compound; case; functional; remark; intrinsic switching field from the maximum slope of the energy path, forward [MV/cm]; intrinsic E_c from the steepest slope of the path (backward) [MV/cm]
Pca2₁ ZrO2 with Y on 12.5% and W on 6.25% of the cation sites; stress-free, one quasi-random Zr26Y4W2O64 cell, uniform polarization reversal with the polar and spacer layers swapping roles; r²SCAN; "the same calculation in r2SCAN+rVV10 missed its lab check; real films switch at far lower fields"; 7.4; 6.3
wz-GaN:Ca,Ti with 8.33% Ca and 8.33% Ti as percentages of all cation sites; (0001) film at +2% biaxial strain, one quasi-random Ga40Ca4Ti4N48 cell, uniform polarization reversal through the layered hexagonal structure; PBEsol; "the same calculation in r2SCAN+rVV10 missed its lab check; real films switch at far lower fields"; 26.7; 25.5
HfO2:Gd (Pca2₁, 6.25% cation-site substitution, 1.56% of O sites vacant for charge balance); (111) film at 0% biaxial strain, one quasi-random Hf30Gd2O63 cell, uniform polarization reversal with the polar and spacer layers swapping roles; r²SCAN+rVV10; "this method missed its lab check; real films switch at far lower fields"; 14.7; 10.2
wz-GaN:Be,Zr with 8.33% Be and 8.33% Zr as percentages of all cation sites; stress-free, one quasi-random Ga40Be4Zr4N48 cell, uniform polarization reversal through the layered hexagonal structure; r²SCAN+rVV10; "this method missed its lab check; real films switch at far lower fields"; 29.2; 29.8